Compound; Space group; Case; Method; Remark; Isotropic hyperfine parameter a(⁶⁹Ga) [MHz]; Anisotropic part (A∥ − a_iso)/2 of the ⁶⁹Ga hyperfine interaction [MHz]
InGaZnO4; P2/m; Zn on Ga's site, Ga and Zn ordered in rows, charge 0, spin 1/2, about Cs symmetry, nucleus: Ga with 5 O at 1.88 to 2.00 Å, 1.94 Å from the atom with the most spin; DD-PBE0 on HSE06 geometries; the isotropic part lacks core polarization; -68.1; 1.12
wurtzite GaN; P63mc; P on N's site, charge +1, spin 1/2, about C1 symmetry, nucleus: Ga with 3 N at 1.93 Å and 1 P at 2.23 Å, 2.23 Å from the atom with the most spin; hybrid DFT (HSE06); the isotropic part lacks core polarization; -47.4; -1.61
β-gallium oxide; -; complex formed by N substituting for O and an O vacancy, charge +2, spin 1/2, on the O site with 4 Ga at a mean 2.01 Å and the O site with 3 Ga at a mean 1.87 Å, about C1 symmetry, nucleus: Ga with 4 O at 1.85 to 2.08 Å and 1 N at 1.93 Å, 1.93 Å from the atom with the most spin; PBEsol on HSE06 geometries; the isotropic part lacks core polarization; -116; 3.57